DFT results

amorphous InGaZnO4 (cooled at 270 K/ps), In atom (bonded to 5 O; 3.90 Å from the defect) at an O vacancy holding two H (charge 0; as two H on metals; the missing O was bonded to 3 Zn; nearest metals Zn at 1.6 Å, Zn at 2.1 Å, Zn at 2.3 Å, Zn at 3.1 Å and In at 3.7 Å)
functional: r2SCAN meta-GGA
remark: such values missed their lab check, which had only other elements; a learned potential made the glass
quadrupole coupling constant C_Q of ¹¹⁵In: -233 MHz
electric-field-gradient (EFG) asymmetry η: 0.71